formula  space group  system  method  remark  result
rhombohedral AgCrTe$_2$  R$\bar{3}$m, No. 166  (11$\bar{2}$0) face, 5.9 Å slab  r²SCAN  -  mean distance to the nearest neighbour 2.645 Å; distance between the film's outermost nuclei 4.012 Å; shortest distance between two atoms 2.564 Å
TiV$_2$C$_2$  -  thin film exposing the (11$\bar{2}$0) face, roughly 7 angstroms thick, using the ordered phase's crystallographic axes, outermost titanium atoms replaced by molybdenum  HSE06  -  density of states within about 0.2 eV of the Fermi level 0.314 states/eV per atom; spin polarisation near the Fermi level 15.08 %; largest spin moment on one atom 1.112 μB
orthorhombic Lu$_2$SnGeO$_7$  Imma, No. 74  -  r²SCAN  -  hole mass (harmonic mean over directions) 1.876 m_e; median energy of the optical transitions 9.967 eV; energy of mixing from Lu2Sn2O7 and Lu2Ge2O7 in the Fd-3m structure 4.191 meV/atom
MgV2O4  Imma  Al substituting for Mg, 1 in 4  BEEF-vdW  -  density of states within about 0.4 eV of the Fermi level 0.361 states/eV per atom; spin polarisation near the Fermi level 97.07 %; net spin moment of the cell 17 μB; largest spin moment on one atom 2.095 μB
monoclinic NiAu$_2$  C2/m, No. 12  (001) face, 20.1 Å slab  LDA  -  net magnetic moment 0.1 μB/atom
tetragonal ordered Sn$_{0.8}$Ge$_{0.2}$Se  I4, No. 79  -  MACE-MPA-0 (machine-learned potential)  -  elastic constant C11 97.35 GPa; elastic constant C12 28.37 GPa; elastic constant C13 14.52 GPa; elastic constant C33 93.77 GPa; elastic constant C44 -4.33 GPa
tetragonal Y$_8$Si$_5$As  I$\bar{4}$, No. 82  neutral Si vacancy defect (site 1 of 2), 28-atom supercell, referenced to the pure elements  r2SCAN+rVV10  -  formation energy 2.8 eV
rhombohedral Sr$_2$SbBr  R$\bar{3}$m, No. 166  neutral Br vacancy defect, 28-atom supercell, referenced to the pure elements  PBEsol  doubtful  formation energy 4.0 eV